{"formula": "stibnite Sb2S3", "sg": "Pnma", "xc": "CAM-B3LYP", "calculated E_gap [eV]": 4.2, "measured": "band gap 1.7 eV (antimonite)"}
{"formula": "SnSi4Ge4C", "sg": "Cm, no. 8", "case": "+1.5% isotropic strain within the (100) plane", "xc": "r²SCAN+SOC", "V/N [Å3/atom]": 20}